DFT results

[DFT (PBEsol)] Al diffusion along the Σ5 (310)[001] symmetric tilt grain boundary in fcc Rh (remark: the same calculation in r2SCAN missed its lab check): segregation energy relative to the most stable site in bulk Rh (negative = favourable) = -0.21 eV
[RPBE] H diffusion along the coherent interface of Rh(111) with Ru(0001), matched at 1:1 surface cells, rotated by 0°, Ru strained by -0.6% and -0.6% (remark: the same calculation in r2SCAN missed its lab check; an idealized interface): segregation energy relative to the most stable site in bulk Rh (negative = favourable) = -0.04 eV